Simulation summary

Within r2SCAN, Sb-121 Mossbauer data on Ba3SnSb2O9 in P-3m1, trigonal is found to have a chemical isomer shift of antimony with respect to InSb of -1.92 mm/s and a quadrupolar coupling constant at the Sb nucleus of 0.18 mm/s.
Within r2SCAN+rVV10, Sb-121 Mossbauer data on Cs4BeSb2 in R-3m, rhombohedral is found to have a chemical isomer shift of antimony with respect to InSb of 1.01 mm/s, a quadrupolar coupling constant at the Sb nucleus of 1.68 mm/s, a principal component of the electric field gradient at the antimony site of -3.83 ×10²¹ V/m² and an EFG asymmetry parameter η at the Sb site of 0.00.